Within DFT-r2SCAN, one additional N atom incorporated in an amorphous WSi$_2$ matrix (in one cell, at the most stable site, with nearby atoms Si 1.87, Si 1.87, Si 1.92, W 2.16, W 2.17 Å away, without zero-point energy) (remark: not checked against measurements; a learned potential made the glass) is found to have an absorption energy per atom at the most stable site relative to N$_2$ gas of -0.92 eV. Within optB88-vdW//rev-vdW-DF2, CH$_2$CCHCCH adsorbed on the Ni/Si-terminated NiSi(111) surface (remark: the same calculation in rev-vdW-DF2 missed its lab check on binding energies) is found to have a free energy of adsorption with harmonic vibrational contributions at 200 °C and 10 Pa of -2.67 eV, a free energy of adsorption with harmonic vibrational contributions at 300 °C and 10 Pa of -2.34 eV and a free energy of adsorption with harmonic vibrational contributions at 400 °C and 10 Pa of -2.02 eV. Within r2SCAN+rVV10, monoclinic (P21/c) ZrO2 with Dy on 12.5% of the cation sites and compensating vacancies on 3.12% of the O sites (stress-free, one quasi-random Zr28Dy4O62 cell) is found to have a theoretical density of 6.092 g/cm^3 and an effective polar phonon wavenumber of 336 cm-1. the elementary step MoO$_2$Br$_2$* + H* ⟶ MoO$_2$Br* + HBr* on H-precovered Mo(110) at 10.7 H per nm² (simulation cell of 1.12 nm² in the surface plane) was studied in optB88-vdW//rev-vdW-DF2 (remark: the same calculation in rev-vdW-DF2 missed its lab check on clean surfaces' barriers; it may split as it lands; only an estimate, as no saddle converged), where its reaction barrier referenced to the separately adsorbed reactants equals 2.72 eV. Within r2SCAN+rVV10, initially bare TiN(111), ending in Ti, after replacing 3.2 N per nm² by 3 Cl each (lateral cell area of 0.93 nm²) (remark: from a provisional projection; r2SCAN+rVV10's magnetism here may be an artefact) is found to have an average Ti-N back-bond ICOHP before surface modification (bonds that stay intact, surface Ti that receives 2 added Cl) of -3.16 eV and a mean ICOHP of the intact Ti–N back bonds after modification, for surface Ti bonded to 2 added Cl of -3.45 eV. Within r2SCAN-D4//ωB97X-D3(BJ), dissociative electron ionisation of isolated Y(OH)$_2$ (products: Y(OH), OH⁺, 2 e⁻) (remark: not checked against measurements) is found to have a thermochemical threshold E$_{th}$(0 K) of 18.25 eV. HF adsorbed on InP(100)-(2×2), ending in P dimers with one H each (coverage 0.72 per nm², intact) was studied in r2SCAN+rVV10 (remark: not checked against measurements), where its E$_{ads}$ (negative for stable adsorption) equals -0.38 eV. Tetrakis(dimethylamido)hafnium adsorbed on a full inhibitor layer of 1,3-dimethylimidazol-2-ylidene (bound by IMe + H* → C5H9N2*; 0.7 per nm²) on amorphous SiO$_2$ with 4.1 OH per 100 Å² of surface (1.45 nm² supercell, gas pressure 10 Pa) was studied in transition-state theory on HSE06-D3(BJ)//r2SCAN+rVV10 (remark: not checked against measurements; one patch of a glass that a learned potential made; the slab has a lower form; with estimated vibrations), where its log10(equilibrium coverage) of the molecularly adsorbed species at 250 °C, as a fraction of sites and with reactions neglected equals -6.6. The reaction HF(g) → F(surface) + 1/2 H2(g) on initially bare Si(100), with buckled dimers (p(2×2)), after adsorbing 10.2 F per nm² (1.18 nm² cell) was studied in HSE06//r2SCAN+rVV10 (remark: r2SCAN+rVV10 missed its lab check on metals; a rebuilt layer, which a real surface needn't reach), where its average reaction energy from zero to this coverage equals -1.63 eV. A N antisite on the Ga site in GaN (total magnetization (μB): 0 for q = +2, 1 for q = +1, metastable minimum for q = +1) was studied in DD-r2SCAN, where its transition level ε(2+/1+) measured from the VBM equals 1.18 eV and its transition level ε(2+/1+) measured down from the CBM equals 2.51 eV. An oxygen divacancy in monoclinic HfO$_2$ (charge -3, spin 1/2, on the O site with 4 Hf at a mean 2.20 Å and the O site with 4 Hf at a mean 2.20 Å, about Ci symmetry, nucleus: Hf with 5 O at 2.09 to 2.38 Å, 3.17 Å from the atom with the most spin, mean of 2 alike) was studied in DD-PBE0 on HSE06 geometries (remark: hardly checked against measurements for such a metal; the orbital term is left out, and may be large; the isotropic part lacks core polarization), where its ¹⁷⁷Hf Fermi contact hyperfine interaction equals 51.3 MHz and its dipolar ¹⁷⁷Hf hyperfine coupling constant T (A∥ = a$_{iso}$ + 2T) equals -4.33 MHz. single Ir atom on freestanding GaSe monolayer with one Se vacancy in the top Se layer (adsorption from the upper side, relaxed) was studied in r2SCAN+rVV10, where its Bader partial charge of iridium equals -0.63 e, its Hirshfeld atomic spin moment, Ir equals 0.76 μB, its total spin magnetic moment equals 1 μB and its distance of closest approach between Ir and Ga atoms equals 2.38 Å. Within DFT-r2SCAN, an O atom (bonded to 1 In and 3 Zn; 3.66 Å from the defect) at an O vacancy (charge +2; the missing O was bonded to 2 Ga and 2 Zn; nearest metals Ga at 2.1 Å, Zn at 2.2 Å, Zn at 2.3 Å, Ga at 2.3 Å and In at 3.4 Å) in amorphous InGaZnO$_4$ generated with a cooling rate of 3 K/ps (remark: such values missed their lab check; a learned potential made the glass) is found to have a nuclear quadrupole coupling constant C_Q of ¹⁷O of 1.37 MHz and an EFG tensor asymmetry of 0.64. gaseous BH(NMe2)2 (name: bis(dimethylamino)borane) was studied in r2SCAN-D4//ωB97X-D3(BJ) (remark: this method's mean absolute error is over its lab check's limit), where its vertical IP equals 7.38 eV. Within ωB97M-V//r2SCAN+rVV10, MeOH adsorbed on bare α-Al2O3(0001) (undissociated, 0.73 molecules/nm²) is found to have an E$_{ads}$ (negative for stable adsorption) of -1.61 eV. Within HSE06-D3(BJ)//r2SCAN+rVV10, the reaction SnH3* + H* → SnH2* + H2(g) (elimination from an adsorbed fragment; the group's H leaves with the other site's H) at the two atoms of one dimer (Ge-SnH3 and Ge-H) on otherwise H-passivated Si(001)-(2 × 1) surface (periodic cell with a 2.36 nm² cross section) (remark: its k-points omit Γ, so the gap may be too wide; the path's product lies well above the lowest) is found to have a calculated post-reaction bandgap of the thin slab with surface states included and any volatile product desorbed of 1.08 eV, an ε$_{HOMO}$ of the product slab relative to the vacuum level after removal of any volatile product of -5.18 eV and a position of the reacted slab's lowest empty electronic state relative to E$_{vac}$ after release of any product gas of -4.09 eV. Si substituting for Ni at the Σ9 (221)[1-10] symmetric tilt grain boundary in CsCl-type NiAl (4.06 solute atoms per nm²) was studied in LAK + Landauer transport (remark: the same calculation in r2SCAN missed its lab check on pure metals' clean boundaries; a lower structure may exist; may not be converged), where its segregation-induced change in GB specific resistance equals -0.030 fΩ m², its resistance-area product equals 1.15 fΩ m², its average reflection probability R equals 54.9 % and its Landauer G/A equals 0.4772 ×10¹⁵ S/m². alpha-Ta5Si3 in I4/mcm was studied in RPBE//rev-vdW-DF2 (remark: not checked against measurements), where its Gibbs energy of formation, harmonic approximation, 200 °C equals -0.579 eV/atom, its Gibbs energy of formation, harmonic approximation, 300 °C equals -0.574 eV/atom and its Gibbs energy of formation, harmonic approximation, 400 °C equals -0.568 eV/atom. the AsH$_3$⁺ + In + 2e⁻ fragmentation channel of gas-phase In(AsH$_3$) under electron ionization was studied in CCSD(T)//ωB97X-D3(BJ) (remark: not checked against measurements), where its thermochemical threshold E$_{th}$(0 K) equals 9.67 eV. The reaction B-N + HF → B-F + H-N of one molecule with one B-N bond in sp²-bonded amorphous BN (representative scissile bond of 1.46 Å, attacked B center 3-fold coordinated by N, departing N 3-fold by B, angled 121° and 129° from that bond) was studied in rev-vdW-DF2 on r2SCAN+rVV10 geometries (remark: the same calculation in r2SCAN+rVV10 missed its lab check on reaction energies; the glass is a bond-switching model), where its reaction energy relative to the gas-phase molecule and the pristine glass (negative = exothermic) equals -0.41 eV. SO$_2$ on clean Ru(0001) (undissociated, 0.99 molecules/nm²) was studied in vdW-DF2, where its shortest S(adsorbate)-Ru(surface) bond length equals 2.46 Å. the elementary step *HI → *H + *I on the Al/Sc-terminated (111) surface of Al$_3$Sc was studied in harmonic transition-state theory on optB88-vdW//rev-vdW-DF2 (remark: the same calculation in rev-vdW-DF2 missed its lab check on barriers; the saddle is mainly another motion than the bond's breaking), where its log10 of the forward rate constant in s⁻¹ at 200 °C equals 12.0, its log10 of the forward rate constant in s⁻¹ at 300 °C equals 12.2, its log10 of the forward rate constant in s⁻¹ at 400 °C equals 12.4, its log10 of the backward rate constant in site⁻¹ s⁻¹ at 300 °C and unit coverages equals -3.2 and its common logarithm of the reaction probability per molecule striking the surface from the gas at 300 °C equals 0.0. MoO2Cl2 adsorbed on a full inhibitor layer of acetic acid (bound by AcOH + OH* → C2H3O2* + H2O; 3.4 per nm²) on amorphous WO$_3$ with 4.1 × 10¹⁴ OH/cm² (model of W native oxide) (lateral cell area: 1.46 nm²) was studied in transition-state theory on rev-vdW-DF2//r2SCAN+rVV10 (remark: not checked against measurements; one patch of a glass that a learned potential made; with estimated vibrations), where its Arrhenius E$_a$ for molecular desorption at 400 °C equals 0.64 eV, its lg(k$_{des}$/s⁻¹), molecular desorption, T = 250 °C equals 11.7 and its lg(k$_{des}$/s⁻¹), molecular desorption, T = 400 °C equals 13.1. an antiparallel bilayer of SnSe2 on GaSe sliding from AbbA BaC to AbbA CbA stacking (site order bottom to top, uppercase = anion, coherently strained layers) was studied in r2SCAN+rVV10 (remark: not checked against measurements; the shear stress is rough), where its peak interlayer shear stress (out of AbbA CbA stacking) equals 296 MPa. thermal ALD cycle IrCl(CO)$_3$/purge/O$_2$/purge/NH$_3$/purge for Ir growth on Ir(111) (doses: 10 Pa for 2 s then 100 Pa for 10 s then 100 Pa for 10 s, with 5 s purges) was studied in a mean-field microkinetic model on r2SCAN+rVV10//rev-vdW-DF2 (worse than guessing on published processes) (remark: this model missed its lab check; the model has no sink for the precursor's carbon, so any that stays limits growth; unlimited, CVD-like growth from an endless supply of gas), where its net Ir atom uptake per ALD cycle at 300 °C equals 8.6 atoms/nm² and its net Ir atom uptake per ALD cycle at 400 °C equals 200 atoms/nm². Within HSE06-D3(BJ)//r2SCAN+rVV10, the ligand transfer F* + SiCl4 → Cl* + SiFCl3, which hands Cl to the added Al atom (originally bonded to 5 F) on α-AlF$_3$(01-12) + 1 AlF$_3$ (lateral cell area of 1.92 nm²) (remark: not checked against measurements) is found to have a ΔE$_{ads}$ before reaction (negative if bound) of -0.67 eV, a ΔE from separated reactants to adsorbed products, prior to desorption of -0.43 eV and a reaction energy from the separated reactants to the separated products, in the surface's lowest form found of -0.21 eV. anatase-type TiO$_2$ doped with 2 Ti-site P and 2 O-site N per 8 formula units (most favorable arrangement found, P21 symmetry, no external stress) was studied in DD-PBE0 on r2SCAN+rVV10 geometries (remark: not checked against measurements), where its calculated band gap equals 3.37 eV. Within PBEsol (partly with r2SCAN force constants) + T-matrix and Boltzmann transport, a Ga-on-Si substitution in 3C-SiC in F-43m, cubic (charge state -1, free-carrier scattering neglected, defect concentration 1 × 10²⁰ cm⁻³) (remark: the same calculation in r2SCAN missed its lab check on dopants that give free carriers; the defect's scattering is probably a little low) is found to have a ⟨τ$_{ph}$-def⁻¹⟩ at 2 THz of 0.24 ns⁻¹, a ⟨τ$_{ph}$-def⁻¹⟩ at 3 THz of 1.9 ns⁻¹, a ⟨τ$_{ph}$-def⁻¹⟩ at 4 THz of 14 ns⁻¹, a ⟨τ$_{ph}$-def⁻¹⟩ at 6 THz of 280 ns⁻¹, a ⟨τ$_{ph}$-def⁻¹⟩ at 8 THz of 80 ns⁻¹ and a ⟨τ$_{ph}$-def⁻¹⟩ at 12 THz of 67 ns⁻¹. the F-loss channel forming Ta(NH$_2$)⁻ in DEA to gaseous TaF(NH$_2$) was studied in CCSD(T)//ωB97X-D3(BJ) (remark: not checked against measurements; a ground state's spin is unsure), where its thermochemical threshold E$_{th}$(0 K) equals 6.23 eV. Within DFT-r2SCAN, an O atom (bonded to 1 In and 2 Ga; 3.43 Å from the defect) at an O vacancy (charge +2; the missing O was bonded to 2 In and 1 Ga; nearest metals In at 2.4 Å, Ga at 2.6 Å, Ga at 2.8 Å, In at 3.0 Å and Ga at 3.2 Å) in In-Ga-Zn oxide (amorphous, 1:2:1 metal atomic ratio) (remark: such values missed their lab check; a learned potential made the glass) is found to have a nuclear quadrupole coupling constant C_Q of ¹⁷O of 4.50 MHz and an EFG tensor asymmetry of 0.59. Ca on Ge's site in diamond-cubic Ge in Fd-3m (charge -2, Ca relaxed off the site, like an interstitial beside a vacancy) was studied in PBEsol (partly with r2SCAN force constants) + T-matrix (remark: not checked against measurements; from a small supercell, whose images affect the defect strongly; the host's gap nearly or wholly closes in this functional; rough, as an atom is too loosely held to be harmonic; sensitive to a small gap between the defect's levels), where its frequency of resonant phonon scattering equals 1.1 THz. Within LAK on r2SCAN geometries, an H atom (nearest O at 0.988 and 2.83 Å; its O has Ga at 1.93 Å (which has 4 O), Ga at 1.94 Å (4 O)) at an O vacancy holding two H (charge +1; as one H on metal and a hydroxyl; the missing O was bonded to 3 Ga; nearest metals Ga at 1.9 Å, Ga at 1.9 Å, Ga at 2.5 Å, Ga at 3.3 Å and Ga at 3.5 Å) in amorphous Ga$_2$O$_3$ (remark: not checked against measurements; a learned potential made the glass; this form is never the stable one in HSE06) is found to have an A$_{iso}$(¹H) of -10.1 MHz, a principal hyperfine parameter A$_{ii}$ of ¹H (smallest in magnitude) of 21.5 MHz, an intermediate-magnitude principal value of the ¹H hyperfine tensor of -23.4 MHz and a principal value of A(¹H) with the largest magnitude of -28.3 MHz.